Simulation summary

[PBEsol] (010)-oriented TaW2Mo surface (Cmm2, no. 35), 6.8 Å film: surface energy = 3.3 J/m²
[revPBE+D3(BJ)] SnSi5C6 (P3m1, no. 156), nitrogen substitutional on carbon (NC) (site 1 of 6), 5.56% N: calculated widest gap near the Fermi level = 1.037 eV, calculated gap between filled and empty levels = 0.000 eV
[PBE] Cd (Fm-3m), (001) surface, 13.5 Å film: work function = 4.2 eV [experimental value: Cd (P63/mmc): work function 4.12 eV]
[PBE+D3(BJ)] (001)-oriented lithium fluoride surface, 22.0 Å film (remark: doubtful: it includes the strain energy of another functional's geometry): surface energy = 0.6 J/m² [experimental value: LiF (Fm-3m): surface energy 0.34 J/m² (experimental)]
[PBE] rock salt calcium selenide (Fm-3m, no. 225): volume = 27 Å³ per atom
[GLLB-SC] WMoSe3Te (P2/m, no. 10): hole mass (harmonic mean over directions) = 1.132 m_e
[RPBE] SiSn (F-43m, no. 216), neutral tin monovacancy (VSn), 32-atom cell (remark: doubtful): net spin moment of the cell = 0.397 μB, largest spin moment on one atom = 0.034 μB
[LDA] Pd2SeO (Fmmm, no. 69): volume = 16 Å³ per atom